Formula, Symmetry, System, Theory, Remark, Result
cubic platinum, "Fm-3m, no. 225", "unsupported (111) film with a thickness of 2.94 nm, made, 13-atomic-layer-thick film", r2SCAN on rescaled PBEsol geometries, -, DOS at E_F 2.05 states/(eV atom)
cubic ruthenium aluminide, "Pm-3m, no. 221", "random distribution of Cu on the Ru sublattice, 24% of Ru sites, equivalent to 11.8 per 100 total lattice sites", r2SCAN on PBEsol geometries, -, DOS at E_F 0.35 states/(eV atom)
hexagonal molybdenum phosphide, "P-6m2, no. 187", "unsupported (10-10) film with a thickness of 0.84 nm, made, 6 atomic planes, different top and bottom terminations (top: P), ordered array of 9.7 N adatoms per nm² on the upper surface", RPBE on rescaled r2SCAN geometries, -, density of states at the Fermi energy per conductor atom 0.406 states/(eV atom)
hexagonal tantalum nitride, "P-6m2, no. 187", "random distribution of Si on the Ta sublattice, 24% of Ta sites, equivalent to 11.8 per 100 total lattice sites", DFT-PBEsol, many defects may have changed form on relaxing, DOS at E_F 0.19 states/(eV atom)
tetragonal Al3Hf, "I4/mmm, no. 139", "chemical (antisite) disorder, D0₂₂ long-range order S = 0.00, where S = 1 is the ordered compound and S = 0 the random solid solution", DFT-PBEsol, "a cell changed shape, which a film might not allow", DOS at E_F 0.50 states/(eV atom); total energy per atom referenced to the perfect lattice 0.226 eV/atom
hexagonal ruthenium, "P63/mmc, no. 194", "unsupported (10-10) film with a thickness of 3.05 nm, made, 26 atomic planes, both surfaces ending in Ru 0.78 Å above the adjacent plane as cut", DFT (r2SCAN), "magnetic here, unlike the bulk, perhaps spuriously; functionals differ widely on its moments", DOS at E_F 0.826 states/(eV atom)
cubic tantalum, "Im-3m, no. 229", "unsupported (100) film with a thickness of 1.16 nm, made, 7-atomic-layer-thick film", RPBE on rescaled r2SCAN geometries, -, DOS at E_F 1.10 states/(eV atom)
orthorhombic nickel monosilicide, "Pnma, no. 62", "unsupported (010) film with a thickness of 1.84 nm, made, 11 atomic layers thick, top surface covered by an ordered oxygen overlayer at 3.5 atoms nm⁻²", PBEsol on rescaled r2SCAN geometries, -, density of states at the Fermi energy per conductor atom 0.326 states/(eV atom)
cubic molybdenum, "Im-3m, no. 229", "N atoms randomly occupying interstitial sites, N_defects/N_sites = 6.0/100", DFT-PBEsol, -, DOS at E_F 0.68 states/(eV atom)
RhAl, Pm-3m, "randomly placed Al vacancies, 6.1 per 100 lattice sites, or 12% of the Al sites", DFT-PBEsol, -, DOS at E_F 0.25 states/(eV atom)
trigonal ditantalum nitride, "P-3m1, no. 164", "random distribution of S on the N sublattice, 9% of N sites, equivalent to 3.0 per 100 total lattice sites", LDA on PBEsol geometries, -, DOS at E_F 0.41 states/(eV atom)
orthorhombic palladium monosilicide, "Pnma, no. 62", "random distribution of Pd on the Si sublattice, 12% of Si sites, equivalent to 6.2 per 100 total lattice sites", LDA on PBEsol geometries, "a cell changed shape, which a film might not allow", DOS at E_F 0.29 states/(eV atom)